## In3Se4 (Fd-3m)
GGA-PBEsol results
bulk modulus: 52 GPa

## potassium azide (R-3m, No. 166), (11-20) surface, slab thickness = 6.2 Å
PET-OMat-S (machine-learned potential) results
surface energy: 0.17 J/m2

## Mg1 P1 Pt5 (P4/mmm, No. 123), silver-for-magnesium substitution, sublattice concentration 1/4
r²SCAN results
lattice constant a: 3.910 Å
lattice constant c: 7.003 Å
mean distance from the doped site to its 12 nearest neighbours: 2.829 Å
change in volume per atom: 0.646 %

## VGeO4 (I41md)
SCAN results
volume: 9.6 Å³/atom

## MgZn2F6 (P-31m)
HSE results
calculated band gap: 6.99 eV

## nickel tantalate (P42/mnm, No. 136), magnesium-for-nickel substitution, sublattice concentration 1/4
GGA-PBEsol results
substitution energy: -4.71 eV

## Cd2 Mg1 O5 Zn2 (Cm, No. 8), neutral cadmium on the zinc site, 30-atom host supercell
B3PW91 results
calculated widest gap near the Fermi level: 2.129 eV
calculated gap between filled and empty levels: 2.129 eV

## TiSnNbS6 (Cm), Bi substituting for Sn, 25% Bi
r²SCAN+D3(BJ)+SOC results
density of states within about 0.4 eV of the Fermi level: 0.303 states/eV per atom

## Br1 K5 O2 Pd1 (P4/mmm, No. 123), cesium-for-potassium substitution (10-fold site), sublattice concentration 1/20
r²SCAN results
substitution energy: 0.14 eV

## Ba2 Pd1 Rh3 Sb4 (P-4m2, No. 115), neutral antimony vacancy defect (site 3 of 3), 30-atom supercell, elemental reference states
GGA-PBEsol results
defect formation energy: 2.89 eV

## La8Sn5P (I-4), Sb substituting for Sn (site 1 of 2), 1 in 10
r²SCAN+SOC results
substitution energy: -0.96 eV

## Zr2TiSn2Se10 (C2/m), neutral Se vacancy (next to 1 Ti and 2 Zr), 30-atom cell, from the pure elements
MACE-MPA-0+D3(BJ) (machine-learned potential) results
defect formation energy: 2.19 eV

## Hf6ZrN7 (C2/m), S substituting for N (site 3 of 4), 1 in 21
SevenNet-0 (machine-learned potential) results
substitution energy: 1.91 eV

## Ge3 Si3 V1 W2 (I4mm, No. 107), (110) surface, slab thickness = 9.1 Å
r²SCAN results
work function: 4.27 eV

## tantalum tetratelluride (C2/c, No. 15), rhodium-for-tantalum substitution, sublattice concentration 1/6
r²SCAN-L results
remark: doubtful: it includes the strain energy of another functional's geometry
substitution energy: 1.98 eV

## Mo1 S3 Se1 W1 (C2/m, No. 12)
r²SCAN+D3(BJ) results
volume: 18.6 Å³/atom

## Na1 S1 Sb1 Se1 (P2/m, No. 10)
LAK results
remark: doubtful: it includes the strain energy of another functional's geometry
energy of formation: -0.68 eV/atom

## Ge2 Sb2 Sr1 (C2/m, No. 12)
r²SCAN results
shear modulus (Hill average): 24.83 GPa
Young's modulus (Hill average): 61.86 GPa
Poisson's ratio (Hill average): 0.246
longitudinal speed of sound in a polycrystal: 3.655 km/s
transverse speed of sound in a polycrystal: 2.121 km/s
elastic Debye temperature: 229.0 K

## Au1 Sb2 Sn3 (I4/mmm, No. 139)
r²SCAN results
lattice constant a: 4.241 Å
lattice constant c: 17.94 Å

## Co5 Ni3 Si4 (Pm, No. 6)
HSE results
density of states within about 0.4 eV of the Fermi level: 0.407 states/eV per atom

## Mg2 Pt1 Sn1 (P63/mmc, No. 194), (0001) surface, slab thickness = 12.6 Å
AM05 results
work function: 2.10 eV

## WMoSSe3 (Pmc21), sheet, 3 layers
TASK results
remark: doubtful
electron affinity: 4.37 eV

## As1 Cu2 Ga1 Se4 (I-42m, No. 121)
r²SCAN+D3(BJ)+SOC results
remark: doubtful: it includes the strain energy of another functional's geometry
energy of formation: -0.24 eV/atom

## Mn1 P1 Rh1 (Pnma, No. 62), (001) surface, slab thickness = 7.0 Å
GGA-PBEsol results
mean distance to the nearest neighbour: 2.323 Å
distance between the film's outermost nuclei: 5.548 Å
shortest distance between two atoms: 2.244 Å